Relaxed structures from a DFT study of Ti on Si's site at the perfect 60° dislocation in Si (Fd-3m)

They can include metastable forms and reference structures, such as a clean host or a free molecule. Learned potentials proposed many of the starting structures, and made any amorphous part.

The defect in the dipole's cell (Si575Ti), relaxed in r2SCAN:
576
Lattice="18.2425 -18.9558 -1.0481 21.6862 18.9558 0.6063 0 0 15.3992" pbc="T T T"
Si 23.825 -0.381 -0.19
Si 25.965 0.474 -0.216
Si 17.62 -2.762 -0.063
Si 19.822 -16.202 0.014
Si 22.107 -15.4 0.025
Si 22.262 -5.914 0.048
Si 15.471 -3.602 0.007
Si 22.105 -3.55 -0.037
Si 24.309 -2.712 -0.029
Si 15.475 -15.423 0.079
Si 15.635 -13.074 0.142
Si 22.275 -13.029 0.074
Si 24.549 -12.263 0.113
Si 17.843 -12.247 0.093
Si 17.892 -9.887 0.109
Si 24.596 -9.864 0.109
Si 20.103 -9.08 0.084
Si 13.491 -6.848 0.147
Si 20.051 -6.716 0.052
Si 26.841 -6.626 0.12
Si 15.633 -5.958 0.088
Si 29.064 -3.262 0.135
Si 11.296 -3.181 0.143
Si 13.525 -9.17 0.177
Si 26.852 -9.059 0.167
Si 29.097 -5.741 0.184
Si 11.326 -9.921 0.342
Si 10.888 -0.933 0.332
Si 31.512 -2.586 0.379
Si 9.127 -6.148 0.482
Si 38.788 -0.424 0.52
Si 6.913 -6.794 0.603
Si 9.142 -3.861 0.588
Si 32.113 -0.242 0.561
Si 34.436 0.452 0.572
Si 4.989 -2.752 0.756
Ti 29.426 -0.03 0.752
Si 34.93 2.771 0.751
Si 30.748 3.73 0.895
Si 32.996 6.719 0.884
Si 5.431 -0.415 0.971
Si 7.706 0.309 1.04
Si 1.142 0.41 0.977
Si 30.783 6.035 0.998
Si 8.398 2.62 1.135
Si 28.6 9.856 1.137
Si 28.779 2.523 1.153
Si 10.839 3.294 1.341
Si 10.84 5.75 1.295
Si 26.465 6.773 1.323
Si 13.087 9.07 1.314
Si 26.411 9.099 1.3
Si 24.307 13.053 1.347
Si 17.676 5.915 1.428
Si 24.307 5.926 1.382
Si 13.093 6.641 1.358
Si 19.889 6.709 1.424
Si 19.838 9.073 1.398
Si 15.343 9.87 1.374
Si 22.051 9.873 1.371
Si 22.097 12.232 1.395
Si 15.39 12.266 1.376
Si 17.665 13.026 1.416
Si 24.458 15.408 1.42
Si 15.619 2.728 1.491
Si 22.314 2.753 1.528
Si 17.828 3.549 1.508
Si 24.471 3.574 1.458
Si 17.826 15.394 1.47
Si 20.115 16.189 1.48
Si 13.969 -0.459 1.674
Si 20.532 -0.409 1.72
Si 16.107 0.389 1.66
Si 22.706 0.412 1.723
Si 27.194 -0.065 1.797
Si 18.76 -15.397 1.95
Si 18.753 -3.565 1.878
Si 25.566 -3.419 1.923
Si 14.371 -2.81 1.926
Si 20.936 -2.755 1.865
Si 16.521 -16.232 1.977
Si 18.934 -13.034 2.006
Si 21.173 -12.228 1.999
Si 21.228 -9.856 2.007
Si 16.794 -9.096 2.039
Si 23.468 -9.057 2.023
Si 16.736 -6.743 2.013
Si 23.436 -6.668 1.985
Si 18.92 -5.925 1.967
Si 25.677 -5.827 2.022
Si 12.36 -3.913 2.047
Si 27.825 -2.482 2.005
Si 14.574 -12.26 2.075
Si 14.611 -9.925 2.099
Si 27.975 -9.91 2.11
Si 30.231 -6.6 2.137
Si 12.43 -6.197 2.123
Si 32.519 -5.86 2.244
Si 10.231 -9.183 2.302
Si 32.635 -3.468 2.302
Si 10.226 -6.879 2.365
Si 34.986 -2.75 2.355
Si 5.865 -5.971 2.55
Si 8.121 -2.955 2.548
Si 35.486 -0.418 2.456
Si 37.762 0.387 2.457
Si 31.016 0.729 2.539
Si 5.936 -3.644 2.649
Si 33.946 3.618 2.707
Si 10.841 -0.901 2.777
Si 31.744 2.944 2.805
Si 34.055 5.944 2.786
Si 2.185 -0.402 2.902
Si 4.474 0.404 2.939
Si 8.563 -0.673 2.961
Si 4.952 2.742 2.997
Si 29.717 6.792 2.96
Si 29.695 9.099 3.027
Si 7.298 3.467 3.061
Si 7.42 5.861 3.094
Si 27.773 3.499 3.156
Si 27.601 5.876 3.161
Si 9.708 6.607 3.196
Si 11.962 9.916 3.218
Si 25.32 9.911 3.213
Si 12.146 2.627 3.321
Si 14.284 5.882 3.303
Si 16.519 6.696 3.34
Si 23.197 6.72 3.304
Si 16.482 9.077 3.307
Si 23.142 9.074 3.286
Si 18.722 9.862 3.322
Si 18.773 12.231 3.337
Si 25.349 12.241 3.256
Si 21.015 13.027 3.33
Si 25.595 2.815 3.399
Si 14.392 3.498 3.38
Si 21.176 3.559 3.433
Si 21.01 5.917 3.353
Si 21.187 15.388 3.393
Si 23.432 16.214 3.372
Si 12.683 0.306 3.502
Si 18.991 2.751 3.453
Si 17.216 -0.421 3.627
Si 19.378 0.404 3.616
Si 23.897 -0.388 3.68
Si 26.047 0.508 3.728
Si 22.112 -3.548 3.807
Si 17.631 -2.764 3.794
Si 24.327 -2.724 3.83
Si 19.822 -16.199 3.865
Si 15.482 -15.425 3.915
Si 22.104 -15.393 3.874
Si 22.274 -13.025 3.922
Si 17.846 -12.247 3.94
Si 20.103 -9.079 3.93
Si 20.051 -6.714 3.896
Si 15.639 -5.955 3.943
Si 22.264 -5.913 3.895
Si 15.486 -3.6 3.852
Si 11.217 -3.003 3.856
Si 15.637 -13.072 3.978
Si 24.547 -12.258 3.959
Si 17.892 -9.887 3.956
Si 24.597 -9.862 3.956
Si 26.852 -9.057 4.013
Si 26.847 -6.625 3.967
Si 29.097 -5.73 4.029
Si 29.107 -3.268 3.982
Si 13.543 -9.181 4.057
Si 13.511 -6.871 4.051
Si 11.338 -9.904 4.199
Si 31.533 -2.622 4.224
Si 9.134 -6.107 4.316
Si 32.168 -0.307 4.276
Si 6.921 -6.773 4.44
Si 9.132 -3.807 4.41
Si 38.796 -0.428 4.373
Si 34.468 0.415 4.385
Si 5.013 -2.753 4.622
Si 34.946 2.743 4.582
Si 33.015 6.746 4.744
Si 1.128 0.415 4.821
Si 30.793 3.806 4.79
Si 5.531 -0.426 4.861
Si 30.799 6.097 4.869
Si 7.875 0.288 4.977
Si 8.431 2.626 4.995
Si 28.603 9.871 4.973
Si 10.847 5.755 5.149
Si 26.468 6.766 5.055
Si 26.416 9.096 5.089
Si 10.855 3.302 5.199
Si 24.307 5.94 5.223
Si 13.097 6.644 5.208
Si 13.088 9.072 5.164
Si 19.837 9.073 5.247
Si 15.344 9.871 5.223
Si 22.052 9.874 5.219
Si 22.099 12.235 5.245
Si 15.391 12.266 5.227
Si 24.311 13.053 5.203
Si 15.607 2.729 5.338
Si 28.711 2.94 5.251
Si 24.461 3.593 5.305
Si 17.673 5.913 5.278
Si 19.887 6.708 5.274
Si 17.667 13.022 5.265
Si 17.833 15.388 5.321
Si 24.472 15.41 5.281
Si 20.116 16.186 5.328
Si 22.311 2.757 5.364
Si 17.823 3.545 5.357
Si 13.836 -0.501 5.496
Si 16.001 0.38 5.493
Si 22.699 0.414 5.547
Si 20.539 -0.41 5.554
Si 18.761 -3.568 5.73
Si 20.943 -2.755 5.713
Si 27.256 -0.316 5.679
Si 16.517 -16.231 5.825
Si 18.757 -15.403 5.803
Si 23.417 -6.699 5.835
Si 18.93 -5.926 5.817
Si 12.289 -3.738 5.81
Si 25.541 -3.5 5.789
Si 14.374 -2.809 5.763
Si 18.929 -13.041 5.856
Si 14.598 -12.273 5.928
Si 21.168 -12.238 5.851
Si 21.218 -9.869 5.857
Si 16.803 -9.093 5.889
Si 23.456 -9.079 5.873
Si 16.746 -6.739 5.863
Si 12.385 -6.063 5.94
Si 25.651 -5.881 5.872
Si 27.789 -2.632 5.856
Si 14.631 -9.947 5.958
Si 27.975 -9.906 5.958
Si 30.232 -6.598 5.983
Si 10.239 -9.146 6.147
Si 32.523 -5.868 6.102
Si 32.651 -3.481 6.147
Si 10.22 -6.843 6.206
Si 34.996 -2.756 6.208
Si 35.499 -0.425 6.295
Si 37.772 0.384 6.313
Si 31.402 0.651 6.26
Si 5.883 -5.969 6.402
Si 8.183 -2.956 6.419
Si 29.117 0.876 6.387
Si 5.979 -3.637 6.511
Si 34.006 3.628 6.544
Si 31.82 2.94 6.638
Si 34.078 5.954 6.635
Si 2.163 -0.4 6.735
Si 4.433 0.414 6.75
Si 4.95 2.747 6.839
Si 29.705 6.853 6.815
Si 8.762 -0.73 6.917
Si 7.297 3.482 6.902
Si 7.419 5.871 6.938
Si 29.699 9.15 6.876
Si 27.506 6.15 7.025
Si 9.707 6.613 7.044
Si 25.341 9.877 7.049
Si 27.576 3.866 7.061
Si 23.146 9.081 7.135
Si 11.963 9.919 7.068
Si 25.369 12.221 7.098
Si 12.149 2.597 7.18
Si 25.554 2.795 7.237
Si 14.39 3.489 7.234
Si 14.282 5.875 7.155
Si 21.017 5.918 7.2
Si 16.517 6.693 7.191
Si 23.204 6.73 7.152
Si 16.48 9.074 7.157
Si 18.72 9.86 7.173
Si 18.77 12.228 7.189
Si 21.011 13.025 7.18
Si 21.179 15.385 7.242
Si 23.418 16.215 7.217
Si 18.994 2.753 7.3
Si 21.18 3.558 7.279
Si 17.208 -0.416 7.441
Si 12.746 0.281 7.425
Si 19.381 0.404 7.445
Si 23.816 -0.399 7.507
Si 25.955 0.447 7.492
Si 17.624 -2.758 7.635
Si 19.827 -16.204 7.717
Si 22.11 -15.403 7.727
Si 20.047 -6.72 7.749
Si 22.258 -5.922 7.746
Si 15.475 -3.595 7.705
Si 22.102 -3.556 7.66
Si 24.31 -2.734 7.676
Si 15.486 -15.43 7.774
Si 15.64 -13.079 7.839
Si 22.275 -13.033 7.774
Si 24.548 -12.267 7.812
Si 17.845 -12.249 7.792
Si 17.891 -9.889 7.808
Si 24.594 -9.871 7.808
Si 20.101 -9.083 7.782
Si 13.499 -6.831 7.845
Si 26.842 -6.642 7.819
Si 15.64 -5.948 7.787
Si 29.096 -3.299 7.839
Si 11.296 -3.177 7.843
Si 13.541 -9.149 7.876
Si 26.849 -9.068 7.866
Si 29.095 -5.751 7.886
Si 11.342 -9.879 8.042
Si 10.886 -0.929 8.032
Si 31.538 -2.627 8.064
Si 9.127 -6.143 8.182
Si 38.803 -0.429 8.237
Si 32.233 -0.319 8.191
Si 34.508 0.401 8.243
Si 6.912 -6.785 8.303
Si 9.141 -3.857 8.287
Si 34.954 2.736 8.436
Si 4.987 -2.755 8.456
Si 30.801 3.844 8.59
Si 33.027 6.772 8.581
Si 5.426 -0.416 8.672
Si 7.702 0.307 8.74
Si 1.15 0.407 8.687
Si 30.812 6.129 8.696
Si 29.049 0.908 8.839
Si 8.396 2.619 8.834
Si 28.596 9.867 8.838
Si 28.641 3.158 8.97
Si 10.839 3.294 9.04
Si 10.84 5.749 8.994
Si 26.435 6.818 8.996
Si 13.087 9.068 9.012
Si 26.397 9.132 8.986
Si 24.311 13.042 9.042
Si 17.678 5.919 9.127
Si 24.293 5.938 9.079
Si 13.093 6.641 9.057
Si 19.892 6.711 9.122
Si 19.84 9.075 9.097
Si 15.345 9.864 9.076
Si 22.053 9.876 9.069
Si 22.097 12.234 9.094
Si 15.393 12.257 9.081
Si 17.667 13.02 9.12
Si 24.458 15.4 9.118
Si 15.621 2.731 9.19
Si 22.298 2.753 9.224
Si 17.83 3.553 9.206
Si 24.447 3.585 9.151
Si 17.834 15.387 9.178
Si 20.12 16.185 9.185
Si 13.969 -0.455 9.374
Si 20.52 -0.411 9.414
Si 27.177 -0.289 9.434
Si 16.107 0.392 9.36
Si 22.691 0.41 9.412
Si 18.751 -3.566 9.577
Si 25.537 -3.494 9.634
Si 14.374 -2.805 9.626
Si 20.933 -2.757 9.562
Si 16.524 -16.239 9.676
Si 18.76 -15.402 9.651
Si 18.93 -13.04 9.706
Si 21.168 -12.237 9.699
Si 21.218 -9.869 9.707
Si 16.796 -9.097 9.738
Si 23.456 -9.078 9.722
Si 16.736 -6.743 9.712
Si 23.417 -6.698 9.684
Si 18.92 -5.927 9.666
Si 25.65 -5.879 9.719
Si 12.363 -3.906 9.747
Si 27.776 -2.602 9.691
Si 14.578 -12.261 9.77
Si 14.612 -9.924 9.797
Si 27.973 -9.916 9.81
Si 30.228 -6.615 9.835
Si 12.435 -6.188 9.823
Si 10.238 -9.162 10.005
Si 32.517 -5.875 9.952
Si 32.634 -3.489 9.994
Si 31.152 0.714 10.002
Si 10.229 -6.863 10.066
Si 34.982 -2.758 10.059
Si 8.122 -2.955 10.249
Si 35.485 -0.427 10.17
Si 37.76 0.381 10.174
Si 5.865 -5.971 10.254
Si 5.936 -3.643 10.351
Si 33.958 3.617 10.372
Si 10.841 -0.899 10.477
Si 31.753 2.941 10.461
Si 34.058 5.947 10.477
Si 2.184 -0.407 10.613
Si 4.473 0.401 10.645
Si 8.563 -0.672 10.661
Si 4.951 2.74 10.7
Si 29.719 6.827 10.67
Si 29.699 9.129 10.732
Si 7.297 3.465 10.763
Si 7.419 5.858 10.794
Si 27.542 6.069 10.905
Si 9.707 6.603 10.897
Si 11.962 9.908 10.92
Si 25.32 9.909 10.925
Si 12.147 2.628 11.021
Si 27.619 3.755 10.968
Si 14.285 5.883 11.003
Si 16.521 6.697 11.043
Si 23.193 6.728 11.006
Si 16.483 9.078 11.012
Si 23.139 9.08 10.988
Si 18.724 9.861 11.025
Si 18.774 12.23 11.042
Si 25.35 12.239 10.96
Si 21.016 13.026 11.034
Si 25.545 2.803 11.089
Si 14.394 3.499 11.08
Si 21.173 3.561 11.136
Si 21.009 5.919 11.054
Si 21.187 15.387 11.1
Si 23.434 16.207 11.075
Si 12.684 0.307 11.202
Si 18.99 2.753 11.154
Si 17.216 -0.42 11.327
Si 19.378 0.405 11.316
Si 26.041 0.486 11.331
Si 23.886 -0.388 11.357
Si 22.1 -3.553 11.509
Si 17.633 -2.763 11.493
Si 24.312 -2.732 11.523
Si 19.817 -16.202 11.568
Si 15.469 -15.432 11.605
Si 22.1 -15.396 11.576
Si 22.27 -13.029 11.623
Si 17.84 -12.252 11.639
Si 20.099 -9.084 11.631
Si 20.047 -6.719 11.597
Si 15.641 -5.954 11.643
Si 22.259 -5.919 11.595
Si 15.487 -3.599 11.552
Si 11.218 -3.001 11.557
Si 15.629 -13.077 11.677
Si 24.544 -12.265 11.66
Si 17.888 -9.891 11.657
Si 24.591 -9.871 11.656
Si 26.846 -9.07 11.714
Si 26.834 -6.646 11.667
Si 29.083 -5.758 11.728
Si 29.07 -3.312 11.671
Si 13.547 -9.179 11.756
Si 13.513 -6.869 11.751
Si 11.342 -9.899 11.897
Si 31.484 -2.639 11.896
Si 9.136 -6.104 12.021
Si 32.012 -0.305 11.962
Si 6.923 -6.769 12.146
Si 9.134 -3.804 12.112
Si 38.779 -0.427 12.094
Si 34.369 0.417 12.054
Si 5.014 -2.753 12.324
Si 34.928 2.734 12.261
Si 33.022 6.752 12.437
Si 1.118 0.413 12.532
Si 30.826 3.804 12.465
Si 5.534 -0.427 12.564
Si 30.81 6.097 12.56
Si 7.878 0.288 12.679
Si 8.432 2.626 12.696
Si 28.604 9.876 12.686
Si 10.847 5.754 12.85
Si 26.448 6.809 12.842
Si 26.407 9.128 12.831
Si 28.695 3.09 12.907
Si 10.855 3.302 12.9
Si 24.299 5.944 12.926
Si 13.097 6.643 12.909
Si 13.088 9.07 12.866
Si 15.344 9.871 12.93
Si 22.052 9.873 12.924
Si 22.1 12.233 12.948
Si 15.389 12.268 12.935
Si 24.313 13.049 12.91
Si 15.608 2.728 13.039
Si 24.453 3.596 13.011
Si 17.674 5.911 12.981
Si 19.888 6.706 12.978
Si 19.839 9.071 12.95
Si 17.665 13.023 12.971
Si 17.822 15.391 13.029
Si 24.474 15.406 12.985
Si 20.108 16.186 13.035
Si 22.305 2.759 13.072
Si 17.824 3.543 13.06
Si 13.838 -0.502 13.197
Si 16.003 0.379 13.195
Si 22.706 0.418 13.241
Si 20.544 -0.408 13.252
Si 27.184 -0.315 13.31
Si 18.759 -3.568 13.432
Si 20.941 -2.755 13.415
Si 16.494 -16.23 13.524
Si 18.743 -15.404 13.502
Si 23.412 -6.701 13.535
Si 18.929 -5.927 13.519
Si 12.289 -3.742 13.511
Si 25.523 -3.501 13.485
Si 14.374 -2.812 13.464
Si 27.764 -2.619 13.53
Si 18.922 -13.042 13.556
Si 14.591 -12.277 13.627
Si 21.163 -12.24 13.551
Si 21.215 -9.871 13.558
Si 16.8 -9.096 13.59
Si 23.454 -9.081 13.573
Si 16.745 -6.741 13.564
Si 12.384 -6.068 13.641
Si 25.645 -5.882 13.57
Si 14.628 -9.952 13.658
Si 27.974 -9.906 13.66
Si 30.227 -6.598 13.682
Si 10.239 -9.156 13.848
Si 32.511 -5.849 13.804
Si 32.616 -3.448 13.84
Si 10.22 -6.852 13.908
Si 34.966 -2.742 13.909
Si 28.97 1.009 13.908
Si 35.396 -0.399 13.996
Si 37.71 0.391 14.016
Si 31.289 0.687 13.971
Si 5.883 -5.967 14.107
Si 8.184 -2.955 14.121
Si 5.981 -3.636 14.214
Si 34.005 3.62 14.226
Si 31.819 2.947 14.339
Si 34.07 5.945 14.331
Si 2.166 -0.4 14.435
Si 4.436 0.415 14.45
Si 4.95 2.747 14.54
Si 29.712 6.828 14.521
Si 8.765 -0.73 14.618
Si 7.298 3.482 14.603
Si 7.418 5.871 14.639
Si 29.703 9.13 14.579
Si 9.707 6.613 14.746
Si 27.532 6.082 14.767
Si 23.146 9.077 14.84
Si 11.961 9.917 14.771
Si 25.337 9.887 14.783
Si 25.367 12.228 14.814
Si 12.149 2.596 14.88
Si 25.583 2.816 14.926
Si 14.39 3.487 14.935
Si 27.669 3.78 14.886
Si 14.281 5.874 14.856
Si 21.017 5.915 14.906
Si 16.516 6.691 14.892
Si 23.205 6.725 14.861
Si 16.48 9.072 14.859
Si 18.719 9.859 14.874
Si 18.771 12.227 14.889
Si 21.011 13.023 14.882
Si 21.18 15.384 14.943
Si 23.418 16.216 14.917
Si 18.994 2.75 15.004
Si 21.18 3.555 14.989
Si 17.212 -0.419 15.142
Si 12.747 0.28 15.126
Si 19.388 0.401 15.147
